1. nickel monosilicide (NiSi) in Pnma, #62, vacancy-mediated Hf diffusion, Ni-substitutional, in a pair with V_Ni, axes chosen so that c > a > b: PBEsol on r2SCAN geometries (remark: the same calculation in r2SCAN missed its lab check; an upper bound) diffusion activation energy at constant vacancy concentration 1.42 eV